Calculated properties

Compound	System	Functional	Remark	Net s spin on the atom (in its PAW sphere) [electrons]	Net p spin on the atom (in its PAW sphere) [electrons]	Net d spin on the atom (in its PAW sphere) [electrons]
non-crystalline InGaZnO₄	Zn atom (neighbours O at 1.90, 1.91, 1.99 and 2.03 Å; nearest metal Zn at 2.86 Å; 4.37 Å from the defect) at an O vacancy holding two H (charge +1; as two H on metals; the missing O was bonded to 3 In and 1 Zn; nearest metals Zn at 1.7 Å, In at 2.3 Å, In at 2.3 Å, In at 2.5 Å and Zn at 3.0 Å)	HSE06 on r2SCAN geometries	a learned potential made the glass; the structure isn't a minimum in HSE06; this form is never the stable one in HSE06	0.001	0.002	0.002